Simulation summary

Compound  Space group  Theory  Result
NaCrF3  Cc  HSE  calculated band-gap energy 3.3 eV
Li3Zn2PN4  I-42m  r²SCAN  net magnetization 0.0 Bohr magnetons per atom
SrCu2As2  I4/mmm  HSEsol  net magnetization 0.0 Bohr magnetons per atom
SrHI  P4/nmm  r²SCAN  bulk modulus B 16 GPa